DFT results

LAK on r2SCAN geometries run on InGaZnO4 quenched into the amorphous state at 3 K ps⁻¹, O atom (bonded to 1 In and 2 Ga; 3.19 Å from the defect) at an O vacancy holding one H (charge -1; as H on metal; the missing O was bonded to 1 Ga and 2 Zn; nearest metals Ga at 1.8 Å, Zn at 2.0 Å, Zn at 2.7 Å, Ga at 3.0 Å and Ga at 3.3 Å) (remark: such values missed their lab check; a learned potential made the glass; metals trap two of the electrons, and in HSE06 such forms are almost never as stable as charge +1; includes a lasting rearrangement of the glass) finished: ¹⁷O C_Q = 5.26 MHz